Simulation summary

Task: estimate the DFT-PBEsol result for KSbO3 (Pnma, no. 62).
Answer: energy relative to the R-3 phase 111.7 meV/atom